DFT results

- Hf<sub>5</sub>ZrS<sub>2</sub>Se<sub>10</sub> in #1: HSE06+D3 volume 25.2 Å³/atom
- Rb<sub>3</sub>KS<sub>2</sub> in #115, P-for-S substitution, 1 in 8: SCAN0 (remark: doubtful: differences from other cells or methods may come from unequal k-meshes, smearings or other settings) largest spin moment on one atom 0.333 μB
- D03 Fe<sub>3</sub>Ga, Pb-for-Ga substitution, 1 in 8: r2SCAN meta-GGA substitution energy 2.28 eV
- alpha-V2O5 in Pmmn, As substituting for V, 1 in 8: r2SCAN meta-GGA (remark: doubtful) lattice constant c 4.343 Å, change in volume per atom -1.285 %